Calculated properties

Formula & Symmetry & System & Theory & Remark & Base-10 logarithm of the number of vacancies per host atom needed to bind half of the helium atoms at 100 °C & Base-10 logarithm of the number of vacancies per host atom needed to bind half of the helium atoms at 400 °C & Base-10 logarithm of the number of vacancies per host atom needed to bind half of the helium atoms at 800 °C \\
\hline
trinickel silicide & Pm-3m & helium trapped by the silicon vacancy & r2SCAN+rVV10 on rescaled r2SCAN geometries & not checked against measurements & -48.5 & -26.9 & -17.0 \\
Ti2AlC & P63/mmc & helium trapped by the carbon vacancy & PBEsol on rescaled r2SCAN geometries & not checked against measurements & -4.7 & -2.7 & -1.8 \\
titanium(IV) carbide & Fm-3m & helium trapped by the titanium vacancy & RPBE on rescaled r2SCAN geometries & not checked against measurements; the lone vacancy reconstructs, with host C displaced off the lattice sites & -37.9 & -20.8 & -12.9 \\
ruthenium oxide & P42/mnm & helium trapped by the oxygen vacancy & r2SCAN meta-GGA & not checked against measurements; run without spin, though r2SCAN would give the crystal moments; it has a very soft mode at the vacancy, so its vibrations are rough & -21.2 & -12.1 & -8.0 \\